Computed values

Q: What does PBEsol on r²SCAN+rVV10 geometries give for a BaTiO<sub>3</sub>/CaTiO<sub>3</sub> superlattice (perovskite structure, (001) orientation) (1 and 1 cation planes in turn, stress-free, space group Pmm2, pseudocubic axes a ≤ b) (remark: this method missed its lab check)?
A: The aa component of the electronic dielectric tensor is 6.10, the optical dielectric constant along the b axis is 5.41 and the ε^∞_cc is 6.09.

Q: What does PBEsol give for perovskite BaZrO3 with 1 In for Zr and 1 F for O in 8 formula units (lowest arrangement found, stress-free, space group Pm, pseudocubic axes a ≤ b ≤ c) (remark: the same calculation in PBEsol on the r2SCAN+rVV10 structure missed its lab check; its symmetry isn't settled)?
A: The aa component of the electronic dielectric tensor is 4.79, the optical dielectric constant along the b axis is 4.85 and the ε^∞_cc is 4.72.

Task: estimate the LDA result for a periodic (100) heterostructure of rutile-structured TiO<sub>2</sub> and ZrO<sub>2</sub> (layer thicknesses of 7 and 1 cation planes, stress-free P2/m structure, axes labeled as in ideal rutile) (remark: the same calculation in PBEsol on the r2SCAN+rVV10 structure missed its lab check; the rutile cell can't hold a distortion that may lower it).
Answer: aa component of the electronic dielectric tensor 7.15, optical dielectric constant along the b axis 7.20 and ε^∞_cc 8.40

Q: What does PBEsol give for perovskite BaTiO<sub>3</sub> with 1 La and 1 K for Ba per 8 formula units (minimum-energy configuration among those sampled, fully optimized, Cm symmetry, a ≤ b ≤ c in pseudocubic notation) (remark: the same calculation in PBEsol on the r2SCAN+rVV10 structure missed its lab check)?
A: The aa component of the electronic dielectric tensor is 6.15, the optical dielectric constant along the b axis is 6.15 and the ε^∞_cc is 6.05.